Computed values

- calcium nickel antimonide (CaNi$_{4}$Sb$_{2}$) in P4$_{2}$/mnm, no. 136, neutral point defect $\mathrm{V_{Ni}}$, simulation box of 28 atoms: BLYP density of states N(E) averaged over approximately E$_{F}$ ± 0.4 eV 0.890 states/eV per atom
- Chevrel-phase KMo$_{6}$S$_{8}$, neutral point defect $\mathrm{H_{i}}$, simulation box of 30 atoms: GGA-PBEsol density of states N(E) averaged over approximately E$_{F}$ ± 0.4 eV 0.521 states/eV per atom
- Zr$_{4}$AuGa intermetallic in P4/mcc, no. 124, neutral point defect $\mathrm{Au_{Zr}}$, simulation box of 24 atoms: HSE density of states N(E) averaged over approximately E$_{F}$ ± 0.4 eV 0.766 states/eV per atom
- In5As2Sb3 in C2/m: HSEsol density of states N(E) averaged over approximately E$_{F}$ ± 0.4 eV 0.463 states/eV per atom
- yttrium hafnium phosphide (Y$_{2}$HfP$_{3}$) in P$\bar{3}$m1, no. 164: MS-B86bl density of states N(E) averaged over approximately E$_{F}$ ± 0.4 eV 0.234 states/eV per atom
- YSc$_{5}$Rh$_{3}$Pd$_{3}$ intermetallic in Imm2, no. 44: HSE density of states N(E) averaged over approximately E$_{F}$ ± 0.4 eV 0.462 states/eV per atom, alloy formation enthalpy from the Fm$\bar{3}$m parent compounds Sc$_{2}$RhPd and Y$_{2}$RhPd 16.36 meV/atom
- Y2PdGa2 in C2/m: r²SCAN density of states N(E) averaged over approximately E$_{F}$ ± 0.4 eV 0.636 states/eV per atom
- Sr$_{4}$Sn$_{2}$Bi$_{5}$ intermetallic in P2/m, no. 10: r2SCAN+SOC density of states N(E) averaged over approximately E$_{F}$ ± 0.4 eV 0.442 states/eV per atom
- ZrRhAl$_{5}$ intermetallic in P4/mmm, no. 123: GGA-PBEsol density of states N(E) averaged over approximately E$_{F}$ ± 0.4 eV 0.322 states/eV per atom
- Zn$_{12}$In intermetallic in I4/mmm, no. 139, point defect $\mathrm{Ga_{Zn}}$ (site 3 of 3), 8.33% Ga doping: HSE density of states N(E) averaged over approximately E$_{F}$ ± 0.4 eV 0.283 states/eV per atom
- Hf2NbSe3Te3 in P1: rev-vdW-DF2 density of states N(E) averaged over approximately E$_{F}$ ± 0.4 eV 0.439 states/eV per atom
- tin mercury sulfide (Sn$_{2}$HgS$_{3}$) in I4/mmm, no. 139: MS1 density of states N(E) averaged over approximately E$_{F}$ ± 0.4 eV 0.277 states/eV per atom
- GeSi$_{3}$C$_{3}$Sn in Pm, no. 6, point defect $\mathrm{Sb_{Sn}}$, 1 out of 4: HSE density of states N(E) averaged over approximately E$_{F}$ ± 0.4 eV 0.052 states/eV per atom
- zirconium germanide (Zr$_{5}$Ge$_{3}$) in P6$_{3}$/mcm, no. 193, point defect $\mathrm{Ta_{Zr}}$ (15-fold site), 10% Ta doping: HSE03 density of states N(E) averaged over approximately E$_{F}$ ± 0.4 eV 0.489 states/eV per atom
- Ca$_{5}$Mg intermetallic in P4/mmm, no. 123: r²SCAN density of states N(E) averaged over approximately E$_{F}$ ± 0.4 eV 0.998 states/eV per atom
- strontium copper manganese telluride (SrCuMnTe$_{3}$) in P2$_{1}$/m, no. 11: r2SCAN+rVV10 density of states N(E) averaged over approximately E$_{F}$ ± 0.4 eV 0.477 states/eV per atom, spin polarization around the Fermi energy 66.93 %, max. atomic spin moment m$_{s}$ 4.327 μB